Q: What does r²SCAN+rVV10 give for a hydrogen adatom on tungsten (110)?
A: The nearest W neighbor distance at the minimum-energy binding site is 1.91 Å, the perpendicular height over the clean surface's highest atom, in the most favorable site is 1.10 Å, the Bader charge at the most stable site is -0.50 e and the magnitude of the Hirshfeld atomic spin population N↑ − N↓ of the adatom at the minimum-energy site is 0.00 Bohr magnetons.